CrMoN2 (P3m1) (-3% axial strain along [1-100] at fixed cross-section) was studied in DFT (PBE), where its near-Fermi-level density of states (DOS, window half-width ≈ 0.4 eV) equals 0.533 states/eV per atom, its strain energy per atom equals 14.78 meV/atom and its uniaxial stress (+ tensile, − compressive) equals -17.59 GPa.
Within BLYP, Mo3P (I-42m) is found to have a near-Fermi-level density of states (DOS, window half-width ≈ 0.4 eV) of 0.704 states/eV per atom.